{"formula": "(100) Au1 Pd8 surface", "sg": "I4/mmm", "case": "16.5-Å-thick slab", "xc": "HSEsol", "density of electronic states g(E) within roughly 0.2 eV on either side of the Fermi level [states/eV per atom]": 1.190}
{"formula": "Nb2Sn3S6Se4", "sg": "Cm", "case": "sheet, 1 layer", "xc": "rev-vdW-DF2", "E_vac − E_VBM [eV]": 5.70}